1. layered hexagonal AlN doped with 16.7 cat% La, held flat, εxx = εyy = +3% referred to the wurtzite phase's (0001) plane, one SQS realization, Al40La8N48: HSE06 on r²SCAN+rVV10 geometries (remark: this method missed its lab check) theoretical band gap (counting any defect levels) 3.24 eV
2. gaseous GaF2I: ωB97M-V//r²SCAN+rVV10 (remark: only r2SCAN+rVV10 has a lab check's verdict) dimerisation energy (per dimer, negative if bound) -1.70 eV
3. wurtzite AlN with 4.17% Ga and 4.17% Y on the cation sublattice, fully relaxed, single Al44Ga2Y2N48 SQS: DFT-r2SCAN longitudinal sound speed along c at open circuit 10.45 km/s
4. gas-phase dissociative ionization e⁻ + Sn(iPr)(NMe2) → Sn(iPr)⁺ + NMe2 + 2 e⁻: B2GP-PLYP-D3(BJ)//ωB97X-D3(BJ) (remark: not checked against measurements) thermochemical threshold energy at 0 K 9.34 eV
5. rock-salt zirconium monophosphide, single-crystalline, (001) top surface, I ∥ [110], specularity parameter p = 0 at all surfaces: r²SCAN + a Boltzmann size-effect model (remark: not checked against measurements; its bulk resistivity comes from a calculation that missed its lab check) square-wire resistivity at 295 K (5 nm wide) 46.8 μΩ cm, square-wire resistivity at 295 K (10 nm wide) 36.6 μΩ cm, square-wire resistivity at 295 K (20 nm wide) 31.9 μΩ cm
6. hydroxylated (-111) surface of monoclinic HfO2 with 2.3 terminal and 2.3 bridging OH groups per nm², C atom (in C6H16HfN2; bonded to 2 H, N and C; C-N 1.45 Å, C-C 1.52 Å) of the adsorbed product of the step O-H* + O-Hf(NEtMe)3* → (O)2Hf(NEtMe)2* + HNEtMe (earlier: Hf(NEtMe)4 binds at O-H and loses NEtMe as HNEtMe), surface coverage 0.76 nm⁻²: PBEsol ΔSCF on r²SCAN+rVV10 geometries (remark: not checked against measurements; the product may have lower forms) core-level C 1s binding-energy shift (relative to C bonded to 2 H, N and C in gaseous Hf(NEtMe)4) -0.14 eV
7. manganese segregated at the Ru(0001)∥Si-terminated 3C-SiC(111) coincidence interface, solute coverage 1 atom per 0.76 nm², 4:3 coincidence cell, 30° rotation, SiC strained 1.4% and 1.4%: DFT-PBEsol (remark: the same calculation in r2SCAN missed its lab check; an idealized interface, with no sites tried inside the SiC) Rice-Wang change in the work of separation per solute atom (negative if embrittling) (solute on the Ru fracture surface) -0.01 eV
8. monoclinic gallium(III) oxide, O vacancy, 3-fold O site (2 Ga_oct neighbors), q = +2, no phonon-carrier scattering, n_def = 1e20 cm⁻³, isotropic average: r²SCAN + T-matrix and Boltzmann transport (remark: this method missed its lab check on dopants that give free carriers; the defect's scattering is probably a little low; a lower structure may have been missed; this charge state may not be the stable one) lattice thermal conductivity at 300 K (free paths limited by boundaries to 20 nm) 4.82 W/(m K), lattice thermal conductivity at 300 K (free paths limited by boundaries to 100 nm) 7.08 W/(m K), lattice thermal conductivity at 300 K (free paths limited by boundaries to 1000 nm) 10.2 W/(m K)
9. silicon (Si) [Fd-3m], periodically ordered alloy containing 1 As_Si per 16 Si lattice sites, charge-neutral Si15As cell with F-43m symmetry, sheared on the (111) plane in the [11-2] direction, remaining stresses relaxed to zero: DFT-r2SCAN strain energy (at 21% shear strain) 91.0 meV/atom, strain energy (at 24.5% shear strain) 123.3 meV/atom, strain energy (at 28% shear strain) 158.8 meV/atom, strain energy (at 31.5% shear strain) 196.4 meV/atom, strain energy (at 35% shear strain) 235.5 meV/atom, strain energy (at 36.7% shear strain) 254.6 meV/atom
10. an O vacancy in amorphous In-Zn oxide (In:Zn = 1:2), mean over sites: DFT-r2SCAN (remark: a learned potential made the glass; not checked against measurements) lowest single-hop barrier (charge +2, the vacancy moves) 0.48 eV
11. 4H-SiC(0001):H (1 H per top Si), band of the Si-H stretch of SiH bonded to three C (the lower in wavenumber of 2 such; 2 modes per cell) at the reacting site after the step Si-H* + HfCl4 → Si-HfCl3* + HCl, slab model with a cell area of 1.0 nm²: rev-vdW-DF2 (remark: the product may have lower forms) harmonic wavenumber (intensity-weighted mean) 1933 cm-1
12. gaseous Rh(dmae)2⁺, singlet, cation of: bis(2-dimethylaminoethoxo)rhodium: B2GP-PLYP-D3(BJ)//ωB97X-D3(BJ) electronic energy of the triplet relative to the singlet 0.27 eV
13. rhombohedral YOF [R-3m], interstitial Ti, with the pure elements as reservoirs: rev-vdW-DF2 with HSE06 band edges (remark: a lower state may be missing; not checked against measurements) formation energy with Fermi level in mid gap 1.68 eV, most stable charge with Fermi level in mid gap 2 e
14. gas-phase dissociative electron attachment e⁻ + TeH(tBu) → Te(tBu)⁻ + H: CCSD(T)//ωB97X-D3(BJ) (remark: not checked against measurements) thermochemical threshold energy at 0 K 0.90 eV
15. zinc-blende aluminum phosphide [F-43m], Ta atom occupying an Al lattice site (Ta_Al), neutral charge state, spin moment 2 μB, defect density 1×10²⁰ cm⁻³: HSE06 (partly with r²SCAN force constants) + T-matrix and Boltzmann transport (remark: the same calculation in r2SCAN missed its lab check; leaves out scattering by the defect's spin or reorientation) lattice thermal conductivity at 300 K (free paths limited by boundaries to 20 nm) 10.8 W/(m K), lattice thermal conductivity at 300 K (free paths limited by boundaries to 100 nm) 20.2 W/(m K), lattice thermal conductivity at 300 K (free paths limited by boundaries to 1000 nm) 29.0 W/(m K)
16. a-InZnO (In:Zn = 2:1), O atom (bonded to 2 In and 2 Zn; 3.41 Å from the defect) at an O vacancy (charge +2; the missing O was bonded to 1 In and 3 Zn; nearest metals Zn at 2.0 Å, Zn at 2.0 Å, Zn at 2.3 Å, In at 2.7 Å and In at 3.3 Å): LAK on r²SCAN geometries (remark: such values missed their lab check; a learned potential made the glass) quadrupole coupling C_Q of ¹⁷O -0.76 MHz